First-principles data

Calculations on rhombohedral Ga₇As₄Sb₃ (space group R3m) with MACE-MPA-0 (machine-learned potential) yield a bulk modulus of 50 GPa.
Calculations on W2PtNi (space group Pmm2) with r2SCAN yield a computed band gap of 0.00 eV.
Calculations on Ge3N4 (space group P31c) (+3.6% biaxial strain in the (11-20) plane) with r2SCAN yield a volume of 13.0 Å³ per atom.
Calculations on trigonal CuPt₂LaSi₂ (space group P3̄m1) (on the lattice of LaPt2PdSi2) with OFR2 yield a density of states within about 0.2 eV of the Fermi level of 0.521 states/eV per atom.
Calculations on K2ThCu2S4 (space group C2/m) (+1% biaxial strain in the (100) plane) with r2SCAN yield a volume of 23.5 Å³ per atom.
Calculations on tetragonal AuMoTi₂ (space group P4/mmm) with PBEsol yield a volume of 15.8 Å³ per atom.
With WC, we obtain for rhombohedral ZnCuBa₂ (space group R3m) a computed band gap of 0.00 eV.
Calculations on trigonal Al₂SrC₂ (space group P3̄m1) (+2.4% biaxial strain in the (0001) plane) with PET-OMat-S (machine-learned potential) yield an energy relative to the unstrained cell of 12.84 meV/atom and a mean in-plane stress, positive in tension of 5.592 GPa.